Computed values

| crystal | symmetry | method | result | observed |
|---|---|---|---|---|
| barium arsenide (BaAs₂) | P2₁/c | r2SCAN+rVV10 | ΔE(VB1–VB2) 0.00 eV | - |
| ScRhGa₅ intermetallic | P4/mmm | r²SCAN | elastic constant C11 188 GPa; elastic constant C12 36.5 GPa; elastic constant C13 77.7 GPa; elastic constant C33 178 GPa; elastic constant C44 51.0 GPa; elastic constant C66 31.1 GPa | - |
| wurtzite CdO | P63mc | r²SCAN | electron effective mass in the ab plane 0.067 m0; electron effective mass me* along the c direction 0.11 m0 | CdO (Fm-3m): electron mass = 0.2 m_e (300 K), electron mass = 0.14 m_e |
| C₉H₁₁FN₂O₃ | P1̄ | r2SCAN+rVV10 | electron DOS mass mde 6.0 m0; effective density of states for electrons at T = 300 K 3.7e+20 cm^-3; energy of the next conduction band above the lowest one 0.34 eV; hole effective mass mh* 11 m0; hole DOS effective mass 9.8 m0; effective density of states in the valence band at 300 K 7.7e+20 cm^-3 | - |
| Bi₂OSe₂ | P4/nmm | r2SCAN+rVV10 | B/G ratio 2.64; longitudinal wave velocity 3.45 km/s; shear-wave speed cs 1.73 km/s; mean acoustic wave velocity 1.94 km/s; Debye temp. 201 K; minimum phonon thermal conductivity 0.46 W/(m·K) | - |
| Cu₅Zn₃ intermetallic | P4/mmm | r²SCAN | σ_abs/V for a small spherical nanoparticle in water at λ = 400–700 nm 35 μm²/μm³; σ_abs/V for a small spherical nanoparticle in water at λ = 700–1350 nm 0.44 μm²/μm³ | - |
| Ni₂PtZn intermetallic | P4/mmm | r²SCAN | average interband ε₂ between 800 and 2500 nm 41 | - |
| strontium zinc indium nitride (Sr₂ZnInN) | P2₁/m | r2SCAN+rVV10 | Re εr at 633 nm wavelength 1.8; ε2 at 633 nm 8.5 | - |
| SmRhZn intermetallic | Pnma | r²SCAN | DOS(EF) 0.46 per eV per atom | - |
| FeCo₅In₄ intermetallic | P4/mmm | r²SCAN | net magnetic moment μ 0.6 μB/atom | - |
| LuSeF | Pnma | r²SCAN | calculated smallest direct gap 3.71 eV | - |
| Ca₄Au₁₀In₃ intermetallic | Cmce | r²SCAN | unscreened Drude ħω_p 3.20 eV; lowest principal unscreened plasma frequency 3.09 eV; position of the lowest plasmon resonance 10.89 eV; plasmonic FOM (−Re ε/Im ε) at 633 nm 1.0; αs (opaque sample) 27 %; visible light transmission (VLT) through a 10 nm film 28 % | - |